How well do first-principles methods describe AgNO3 (R-3c)?

Lattice constant a
- calculated, DFT-LDA: 5.019 Å
- calculated, HSE06 hybrid DFT: 5.224 Å
- calculated, r2SCAN meta-GGA: 5.155 Å
- calculated, DFT (PBE): 5.213 Å
- calculated, DFT (PBEsol): 5.091 Å
- lab: 5.203 Å (calcite type (NaNO3 structure), hexagonal cell, 437 K)

Lattice constant c
- calculated, DFT (PBEsol): 16.98 Å
- calculated, r2SCAN meta-GGA: 17.04 Å
- calculated, DFT (PBE): 17.71 Å
- calculated, DFT-LDA: 16.26 Å
- calculated, HSE06 hybrid DFT: 17.7 Å
- lab: 17.045 Å (calcite type (NaNO3 structure), hexagonal cell, 437 K)
- lab: 17.018 Å (calcite type (NaNO3 structure), hexagonal cell, 483 K)
- lab: 16.903 Å (calcite type, 423 K)